First-principles data

With HSEsol, we obtain for the MnRhTe (110) surface (F-43m) (slab thickness = 6.4 Å) a net moment of 1.35 μB/atom.
Calculations on the U2Rh2In (100) surface (P4/mbm) (slab thickness = 11.3 Å) with LDA yield a net moment of 0.65 μB/atom.
With r2SCAN, we obtain for Fe2PtAl3 (P4/mmm) a net moment of 0.06 μB/atom.
Calculations on the Rh4Co (110) surface (I4/m) (slab thickness = 4.2 Å) with EV93 yield a net moment of 1.28 μB/atom.
With HISS, we obtain for a slab model of the (10-10) surface of MnNi5 (thickness ≈ 7 Å, indexed as {11-20} in the underlying hexagonal cell, Pd substituted for the outermost Ni) a net moment of 1.19 μB/atom.
Calculations on the (10-11) surface of Fe4Ni (R-3m) (6.3 Å film) with LDA yield a net moment of 2.32 μB/atom.
Calculations on ZrNb2MoS8 (Pmm2) with r2SCAN+D3(BJ) (remark: doubtful: two programs disagree under rVV10) yield a net moment of 0.07 μB/atom.
With HSE06, we obtain for the (11-20) surface of VSnO2 (R-3m) (6.1 Å film) a net moment of 0.44 μB/atom.
Calculations on RuPdPtO6 (P312) with r2SCAN+rVV10 yield a net moment of 0.22 μB/atom.
Calculations on YFeGe2 (R-3m) with HSE06 (remark: not the ground state) yield a net moment of 0.47 μB/atom.
Calculations on MoWMnAl (F-43m) with r2SCAN yield a net moment of 0.94 μB/atom.
With r2SCAN, we obtain for KTi3O6 (P21/m) a net moment of 0.10 μB/atom.
Calculations on the (110) surface of MnRuCoGa (F-43m) (8.2 Å film) with r2SCAN yield a net moment of 1.23 μB/atom.
With LDA, we obtain for Hf3Mn2Ir (P4/mmm) a net moment of 0.00 μB/atom.
With HISS, we obtain for the plutonium oxychloride (100) surface (P4/nmm) (slab thickness = 7.9 Å) a net moment of 1.67 μB/atom.
Calculations on cubic SrRuO3 (Pm-3m) with LDA yield a net moment of 0.23 μB/atom. In the lab, SrRuO3 (Pnma) shows a saturation moment per atom of 0.32 μB.
With vdW-DF-C09, we obtain for MnIr5 (P2/m) a net moment of 0.31 μB/atom.
With HSE06, we obtain for BaGd2PdO5 (P4/mbm) a net moment of 1.56 μB/atom.
Calculations on CoCuCrS4 (P222) with r2SCAN+rVV10 (remark: doubtful) yield a net moment of 0.29 μB/atom.
Calculations on a slab model of the (001) surface of CeTeCl (approx. thickness 8 Å, S instead of the outermost Te) with HSE12s yield a net moment of 0.33 μB/atom.
With optPBE-vdW, we obtain for a slab model of the (110) surface of MnAl4 (approximately 9 Å thick, {210} in cubic notation, with gallium replacing the outermost aluminum) a net moment of 0.35 μB/atom.
Calculations on a slab model of the (001) surface of Fe4Co3 (roughly 10 Å in thickness, corresponding to a {100} face of the cubic parent) with MS-B86bl yield a net moment of 2.51 μB/atom.
With HSE06, we obtain for the Fe3Co2Pd (110) surface (P4/mmm) (slab thickness = 3.8 Å) a net moment of 2.19 μB/atom.
Calculations on the CuAl2-type iron digermanide (100) surface (slab thickness = 5.8 Å) with HSE06 yield a net moment of 0.82 μB/atom.